Computed values

ωB97M-V without VV10//ωB97X-D3(BJ) predicts that gaseous MoBr4 (name: molybdenum tetrabromide) has a permanent dipole moment (PDM) of 0.00 D.
scalar-relativistic r2SCAN gives a two-atom system of uncharged Xe and W in free space (lowest electronic state found, positive when W carries the partial positive charge) a dipole moment at a separation of 0.9 Å of -4.88 D, a dipole moment at a separation of 1 Å of -3.78 D, a dipole moment at a separation of 1.1 Å of -2.58 D, a dipole moment at a separation of 1.2 Å of -1.78 D, a dipole moment at a separation of 1.3 Å of -1.31 D and a dipole moment at a separation of 1.4 Å of -0.70 D.
scalar-relativistic r2SCAN gives a two-atom system of uncharged He and Ba in free space (lowest electronic state found, positive when Ba carries the partial positive charge) a dipole moment at a separation of 3.75 Å of -0.91 D and a dipole moment at a separation of 4 Å of -0.66 D.
ωB97M-V without VV10//ωB97X-D3(BJ) predicts that gaseous BH3(OH2) (name: aquatrihydridoboron) has a permanent dipole moment (PDM) of 4.33 D.
scalar-relativistic r2SCAN gives a two-atom system of uncharged Ca and Ru in free space (lowest electronic state found, positive when Ru carries the partial positive charge) a dipole moment at a separation of 0.6 Å of -2.97 D, a dipole moment at a separation of 0.7 Å of -2.50 D, a dipole moment at a separation of 0.8 Å of -1.47 D, a dipole moment at a separation of 0.9 Å of 0.40 D, a dipole moment at a separation of 1 Å of 1.39 D and a dipole moment at a separation of 1.1 Å of 1.41 D.
PBE0-D3(BJ) gives gaseous Ni(EtCp)2 a static dipole moment of 0.51 D, a HOMO energy (E_HOMO) of -5.02 eV, a computed HOMO-LUMO gap (E_LUMO − E_HOMO) of 4.19 eV, a zero-point vibration energy of 735.7 kJ mol⁻¹ and a S° at 298 K of 525 J/(mol K).
rev-vdW-DF2 predicts that gaseous Mo2Cl10 (from the crystal with space group P-1, 1 formula unit per primitive cell) has a magnitude of the molecular dipole of 0.00 D, a smallest harmonic vibrational wavenumber ν̃_min of 39 1/cm and a d_avg(Mo–Cl) of 2.356 Å.
rev-vdW-DF2 predicts that gaseous Cu4(C3F5O2)4 (C3F5O2 has SMILES O=C([O-])C(F)(F)C(F)(F)F) (from the crystal with space group P-1, 2 formula units per primitive cell, an ordered model of a disordered crystal) (remark: the crystal's bond lengths may be wrong, to judge by measurements) has a magnitude of the molecular dipole of 0.06 D, a d_avg(Cu–O) of 1.861 Å, a mean bridged Cu-Cu distance of 2.667 Å and a mean Cu-Cu bond length of 2.660 Å.
scalar-relativistic r2SCAN gives a two-atom system of uncharged Ca and Ti in free space (lowest electronic state found, positive when Ti carries the partial positive charge) a dipole moment at a separation of 1.8 Å of -2.90 D, a dipole moment at a separation of 2 Å of -2.15 D, a dipole moment at a separation of 2.2 Å of -0.77 D and a dipole moment at a separation of 2.4 Å of 0.22 D.
scalar-relativistic r2SCAN gives an isolated pair of neutral He and As atoms (lowest electronic state found, positive if the As end is positive) a dipole moment at a separation of 1.3 Å of -1.27 D, a dipole moment at a separation of 1.4 Å of -1.15 D, a dipole moment at a separation of 1.5 Å of -1.03 D, a dipole moment at a separation of 1.6 Å of -0.91 D, a dipole moment at a separation of 1.8 Å of -1.41 D and a dipole moment at a separation of 2 Å of -0.98 D.
PBE0-D3(BJ) gives gaseous AsH2(CF3) a dipole moment of the molecule, μ of 1.89 D, an E(HOMO) of -8.45 eV, a computed frontier orbital energy gap of 7.85 eV, a zero point energy of 78.4 kJ mol⁻¹, a standard molar entropy S°_m(298 K) of 326 J/(mol K) and an ω of the strongest IR band (harmonic) of 1156 1/cm.
ωB97M-V without VV10//ωB97X-D3(BJ) predicts that gaseous Sn(SiH3)3 (name: tris(silyl)tin) has a permanent dipole moment (PDM) of 0.14 D.